Computed values

Within r2SCAN shifted to the HSE06 gap, CuTaF6 (I4/m, #87) is found to have a long-wavelength limit of the optical refractive index n_∞ of 1.68, a high-frequency dielectric constant of 2.81, a refractive index at 589 nm of 1.82, an optical anisotropy Δn in the long-wavelength limit of 0.070, a birefringence (λ = 589 nm) of 0.151 and a V_d of 3.7.